Computed values

- BP (F-43m) at 3.12% C occupancy of the P site (1.3×10²¹ C atoms per cm³), periodic array of neutral dopants, at the undoped r2SCAN lattice, no spin-orbit coupling: HSE06 on r²SCAN geometries (remark: not checked against measurements) hole–dopant scattering potential (rms matrix element × cell volume) for states 0.69 Å⁻¹ apart and 0.43 eV from the band edge 24 eV Å³